| Compound | Symmetry | Theory | Tuned short-range exact-exchange mixing parameter [%] | WF spread Ω for the orbital used to tune the hybrid [Å²] |
|---|---|---|---|---|
| B2 Ba1 Hf1 O6 | R3̄c | an optimally tuned hybrid (PBE-based) | 32.8 | 1.06 |